Simulation summary

Task: estimate the r²SCAN result for Ti in an interstitial position in zircon-type HfSiO4.
Answer: Q_Bader(Ti), q = +4 2.27 e, Q_Bader(Ti), q = +3 1.97 e, Q_Bader(Ti), q = +2 1.62 e, Q_Bader(Ti), q = -1 1.97 e and Q_Bader(Ti), q = -2 1.60 e